Simulation summary

rhombohedral InNbO2 (No. 166) was studied in GGA-PBEsol, where its formation energy equals -1.7 eV/atom.
Within PET-OMat-S (machine-learned potential), trigonal PbSi2CGe2 (No. 156) is found to have a formation energy of 0.3 eV/atom.
Within r2SCAN meta-GGA, trigonal TaVC2 (No. 156) (remark: doubtful) is found to have a formation energy of -0.2 eV/atom.
monoclinic CdHg5S6 (No. 6) was studied in SevenNet-l3i5+D3(BJ) (machine-learned potential), where its formation energy equals -0.3 eV/atom.
Within PET-OMat-S (machine-learned potential), cubic KRbInAgCl6 (No. 216) is found to have a formation energy of -1.5 eV/atom.
Within PET-OMAD-S (machine-learned potential), monoclinic Ga4AlP3As2 (No. 8) is found to have a formation energy of -0.4 eV/atom.
Within PET-OMat-S (machine-learned potential), trigonal Ta2CoCuSn2 (No. 156) is found to have a formation energy of 0.1 eV/atom.
tetragonal Li2HCl (No. 127) was studied in GGA-PBE, where its formation energy equals -0.9 eV/atom.
Within GGA-PBE, tetragonal Cr2HF (No. 115) (remark: not the ground state) is found to have a formation energy of -0.2 eV/atom.
Pt3NiV2Si2 (Pm) was studied in r2SCAN meta-GGA (remark: doubtful: it includes the strain energy of another functional's geometry), where its formation energy equals -0.5 eV/atom.
Within MACE-MPA-0 (machine-learned potential), Al2Cu (P4/mmm) is found to have a formation energy of 0.0 eV/atom. As measured, Al2Cu (θ, I4/mcm) has a formation enthalpy of -40.2 kJ/mol, or -0.139 eV/atom.
Within GGA-PBE, tetragonal Sr2TiZrO6 (No. 123) is found to have a formation energy of -3.2 eV/atom.